Crystal & Space group & Case & Functional & Remark & Formation energy [eV per atom] & measured \\
\hline
Sn4S2TeSe & - & sheet & PBEsol & doubtful: it includes the strain energy of another functional's geometry & -0.27 & - \\
rutile GeO2 & P42/mnm & - & PBE+D3(BJ) & doubtful: it includes the strain energy of another functional's geometry & -1.69 & formation enthalpy -138.7 kcal/mol (tetragonal, 298 K) \\
monoclinic In$_2$ScGa$_3$N$_6$ & Cm, No. 8 & - & LDA & doubtful: it includes the strain energy of another functional's geometry & -0.76 & - \\
monoclinic Si$_2$CSn & Cm, No. 8 & - & PET-OMAD-S (machine-learned potential) & - & 0.42 & - \\
monoclinic Ge$_3$STe$_2$ & Cm, No. 8 & - & PBE & doubtful: it includes the strain energy of another functional's geometry & -0.12 & - \\
ScIn2AlO6 & R3 & - & PBEsol & - & -2.45 & - \\
YGaAlN3 & Cm & - & r2SCAN & - & -1.32 & - \\
trigonal Pb$_3$S$_2$Se & P$\bar{3}$m1, No. 164 & - & PBE & - & -0.63 & - \\
W$_2$Mo$_2$Te$_5$Se$_3$ & - & isolated sheet & vdW-DF-cx & doubtful: it includes the strain energy of another functional's geometry & -0.16 & - \\
thortveitite-type Lu$_2$Si$_2$O$_7$ & - & - & MACE-MPA-0 (machine-learned potential) & - & -3.46 & - \\
monoclinic FeCrSi$_2$ & P2$_1$, No. 4 & - & PBEsol & - & -0.49 & - \\
tetragonal Cu$_2$GaBSe$_4$ & I$\bar{4}$, No. 82 & - & PBEsol & - & -0.28 & - \\